DFT results

r2SCAN gives a (10-10)-oriented surface of Hf2Ni3Si (hafnium nickel silicide) (space group P6_3/mmc, No. 194) (spin-restricted) a WF of 3.9 eV. r2SCAN gives Nb2BN (space group Cmcm, No. 63) an atomic volume of 11 Å³ per atom. r2SCAN gives NaInSi2O6 pyroxene a theoretical density of 4.13 g/cm³, a decomposition energy ΔEd (compound minus competing phases) of -23 meV/atom and a cohesive energy Ec of 5.62 eV/atom. As measured, it has a density of 4.13 g/cm³ (pyroxene, calculated from X-ray cell). r2SCAN gives the (130) surface of BaMg2Au3 (space group Cmcm) a WF of 3.2 eV. the study of adsorption in HSE06+D4 (starting from r2SCAN's structures) gives a (10-1)-oriented surface of Ta2S3 (tantalum sulfide) (space group P2_1/m, No. 11) an E_ads(O) from HSE06+D4 of 0.23 eV. r2SCAN gives the (001) surface of SrPd2Tl2 (space group Pnma) a surface energy γ of 0.7 J/m^2. r2SCAN+rVV10 predicts that GdSiB (space group P-6m2, No. 187) has an atomic volume of 15 Å³ per atom. r2SCAN gives LuBiS3 (space group Pnma) a theoretical density of 6.89 g/cm³, a decomposition energy ΔEd (compound minus competing phases) of 83 meV/atom and a cohesive energy Ec of 4.39 eV/atom. HSE06 predicts that Sc3GaO6 (scandium gallium oxide) (space group Ia-3, No. 206) has a calculated smallest direct gap of 4.41 eV. r2SCAN gives Co3Ir5 intermetallic (space group C2/c, No. 15) a modulus of elasticity in shear of 135 GPa and a modulus of elasticity of 352 GPa. LDA predicts that Ta2Ge (tantalum germanide) (space group Pnma, No. 62) has a heat of formation of -0.4 eV/atom. an independent-particle absorption spectrum (r2SCAN, shifted to HSE06's gap) gives K2CaH4 (space group I4/mmm) (gap: HSE06, wavelength: 589, thickness: 500) a calculated blueshift of the optical absorption onset from the electronic band gap of 0.08 eV, a RI at 589 nm of 1.66 and a Δn(589 nm) of 0.016. r2SCAN predicts that the (20-21) surface of YCuIn (space group P-62m) has a surface energy γ of 1.3 J/m^2. r2SCAN gives TiWAl6 intermetallic (space group P4/mmm, No. 123) a modulus of elasticity in shear of 106 GPa and a modulus of elasticity of 253 GPa. r2SCAN gives ordered Ba0.5Ca0.5TiO3 (space group Amm2, No. 38) a heat of formation of -3.4 eV/atom. r2SCAN predicts that NaLiCdO2 (sodium lithium cadmium oxide) (space group C2/m, No. 12) has an atomic volume of 12 Å³ per atom. r2SCAN gives HfMnSb2 (hafnium manganese antimonide) (space group P-3m1, No. 164) an elongation of the equilibrium crystal shape of 1, a flatness of the crystal's equilibrium form of 1.09, a percentage of total facet area from the dominant form in the equilibrium morphology of 51 %, a Wulff-shape surface energy Σγ_hkl A_hkl/ΣA_hkl of 0.85 J/m^2, a 5 nm particle formation energy of -0.277 eV/atom and a Wulff crystal sphericity of 0.91. the study of adsorption in HSE06 (starting from r2SCAN's structures) predicts that a (0001)-oriented surface of MoGe2 (molybdenum germanide) (space group P6_222, No. 180) has a CO adsorption energy (HSE06) of -2.04 eV. a fit to the RPA's screening (on r2SCAN's bands) predicts that Y2HfO5 (yttrium hafnium oxide) (space group Cmcm, No. 63) has a screening parameter μ of 1.36 Å⁻¹. r2SCAN predicts that GdIn intermetallic (space group P4/mmm, No. 123) has a calculated E_gap of 0.0 eV. r2SCAN predicts that GdHO (space group Pnma, No. 62) has a net magnetization of 0.0 μB per atom. the study of a defect (r2SCAN, along one configuration coordinate) predicts that a substitutional Mg impurity at the Al site in KAlO2 (potassium aluminum oxide) (space group Pbca, No. 61) has a full width at half height of the defect luminescence band at 300 K of 0.72 eV and a total Huang-Rhys (HR) factor of the defect centre of 18.6. r2SCAN+rVV10 predicts that a (102)-oriented surface of LaSnO (lanthanum tin oxide) (space group P4/nmm, No. 129) has a WF of 3.0 eV. r2SCAN+rVV10 gives La3Pt8Ga3 intermetallic (space group Pnnm, No. 58) a net magnetization of 0.0 μB per atom. r2SCAN gives a (10-1)-oriented surface of Ce3GeTe2 (space group C2/m, No. 12) a r²SCAN adsorption energy E_ads of molecularly adsorbed NH3 of -0.98 eV. r2SCAN gives CaPt3Ag2 intermetallic (space group P6/mmm, No. 191) a heat of formation of -0.4 eV/atom. r2SCAN gives a (100)-oriented surface of Pb15CdTe16 (lead cadmium telluride) (space group Im-3m, No. 229) a surface energy γ of 0.2 J/m^2. optB86b-vdW predicts that rhombohedral Sb2Se3 has a sliding barrier ΔE_slide of 3.60 meV/Å^2. DD-RSH-CAM with spin-orbit coupling gives B3 MgTe a calculated energy by which the lowest direct gap exceeds the band gap with the DD-RSH-CAM functional of 0.00 eV. r2SCAN gives eta-carbide-type Ti4Ni2O a net magnetization of 0.4 μB per atom. r2SCAN+rVV10, against HSE06's band edges gives interstitial C in Sb8Se3S9 (space group P-1) a donor level below the CBM of 0.74 eV and a deepest defect transition level, from the nearer of the VBM and CBM of 0.76 eV. HSE06 predicts that BaLa2Sc2O7 (barium lanthanum scandium oxide) (space group I4/mmm, No. 139) has a calculated E_gap of 4.9 eV.